Within HSE06-D3(BJ)//r2SCAN+rVV10 with a CCSD(T) cluster correction, the etch step (*O)3Si(CH3) + HF(g) → (*O)3SiF + CH4(g) (HF replacing CH3) on amorphous SiO2 with 4.1 Si-CH3 per nm² (at the Si that starts bonded to O at 1.61, O at 1.64, O at 1.66 and C at 1.84 Å, whose 1.84 Å bond breaks, 1.45 nm² cell) (remark: r2SCAN+rVV10 missed its lab check on barriers; may include the release of crowding strain; one patch of a glass that a learned potential made; one site of one small amorphous model) is found to have an E_act (adsorbed reactants → TS) of 2.26 eV, a ΔETS vs. isolated reactants of 1.89 eV and an Ea,rev (from adsorbed products) of 3.68 eV.
Within rev-vdW-DF2//r2SCAN+rVV10, the etch step (*Si)2(*SiCl)Si• + IF5(g) → (*Si)2(*SiCl)SiF + IF4(g) (the dangling bond taking F from IF5) on Si(100)-(2×1) passivated with one Cl per dimer atom (two per dimer) (1.18 nm² slab cell) (remark: r2SCAN+rVV10 missed its lab check on barriers; semilocal DFT tends to lower or remove radicals' barriers) is found to have an E(TS) − E(adsorbed state) of -0.11 eV and a ΔETS (relative to the separated reactants) of -0.34 eV.